DFT results

Task: estimate the DFT-PBEsol result for LiAlSiGeO6 (space group P2).
Answer: average electron effective mass 0.52 m_e

Task: estimate the HLE16 result for the cesium thallium chloride Cs2TlCl5 (space group I4mm, tetragonal) (+1.5% uniaxial strain along [110], other dimensions held).
Answer: average electron effective mass 1.39 m_e

Task: estimate the DFT-r2SCAN result for the cadmium zinc mercury sulfide CdZn2HgS4 (space group I-4, tetragonal) (on the lattice of CdZn2HgSe4).
Answer: average electron effective mass 0.12 m_e

Q: What does DFT-PBEsol give for Na2FeC5N6H4O3 (space group Pnnm) (-3% biaxial strain in the (001) plane, other dimensions held)?
A: The average electron effective mass is 8.51 m_e.

Task: estimate the r2SCAN+D4 result for C14H12N2O4 (space group P-1, triclinic) (remark: doubtful).
Answer: average electron effective mass 3.04 m_e

Q: What does MS2 give for the hafnium tin oxide HfSnO4 (space group P-4m2, tetragonal) (at 12 GPa)?
A: The average electron effective mass is 0.31 m_e.

Q: What does DFT-PBEsol give for rubidium lithium molybdate (RbLiMoO4) (space group P31c, trigonal) (+1% biaxial strain in the (0001) plane) (remark: doubtful)?
A: The average electron effective mass is 4.55 m_e.

Task: estimate the DFT-HSE06 result for calcium stannate (CaSnO3) (space group R-3, rhombohedral).
Answer: average electron effective mass 0.38 m_e

Task: estimate the DFT (LDA) result for Ba2TeSe2 (space group I4/mmm).
Answer: average electron effective mass 0.41 m_e

Task: estimate the GLLB-SC result for the beryllium mercury sulfide BeHg3S4 (space group I-42m, tetragonal).
Answer: average electron effective mass 0.12 m_e

Task: estimate the DFT-r2SCAN result for β-magnesium molybdate (+4.5% uniaxial strain along [100]).
Answer: average electron effective mass 3.22 m_e

Q: What does OFR2 give for Ca4AsS2Cl (space group I4/mmm) (remark: doubtful)?
A: The average electron effective mass is 0.42 m_e.

Task: estimate the rev-vdW-DF2 result for SeOI2 (space group Pmmn, orthorhombic).
Answer: average electron effective mass 0.26 m_e

Task: estimate the DFT-r2SCAN result for MgCdMn4S2Se4 (space group P1, triclinic) (remark: not the ground state).
Answer: average electron effective mass 0.14 m_e

Task: estimate the DFT-r2SCAN result for the strontium calcium yttrium oxide SrCaY4O8 (space group F-43m, cubic) (-2.4% biaxial strain in the (001) plane).
Answer: average electron effective mass 0.50 m_e

Task: estimate the HISS result for urea (CH4N2O) (space group P-42_1m, tetragonal) (at 2 GPa).
Answer: average electron effective mass 0.80 m_e

Q: What does DFT-r2SCAN give for the magnesium cobalt aluminum oxide MgCoAl4O8 (space group F-43m, cubic)?
A: The average electron effective mass is 3.49 m_e.

Q: What does DFT-PBEsol give for CuAlF4 (space group P-43m)?
A: The average electron effective mass is 0.52 m_e.

Task: estimate the DFT-HSE06 result for Ga2CS (space group I-42d, tetragonal) (on the lattice of Al2CS).
Answer: average electron effective mass 0.33 m_e

Q: What does mBJ give for Ca2SnSe4 (space group Cmmm)?
A: The average electron effective mass is 0.30 m_e.

Q: What does DFT-r2SCAN give for the potassium silver mercury sulfide KAgHgS2 (space group C2/m, monoclinic)?
A: The average electron effective mass is 0.22 m_e.

Task: estimate the DFT-r2SCAN result for ordered Al0.625Ga0.375N (space group C222, orthorhombic) (-0.75% uniaxial strain along [100]).
Answer: average electron effective mass 0.34 m_e

Q: What does r2SCAN+rVV10 give for the lead cadmium beryllium telluride Pb2CdBeTe4 (space group P3m1, trigonal)?
A: The average electron effective mass is 0.56 m_e.

Q: What does rev-vdW-DF2 give for P4SeO7 (space group P-1, triclinic) (at 2 GPa) (remark: doubtful)?
A: The average electron effective mass is 0.87 m_e.